Within ωB97X-D3(BJ), gaseous BMe2(CH2Ph) (name: (benzyl)dimethylborane) is found to have a shortest B-C distance (center to ligand) of 1.571 Å, a longest B-C distance (center to ligand) of 1.587 Å, a smallest C-B-C angle of 119 degrees and a largest C-B-C angle of 121 degrees.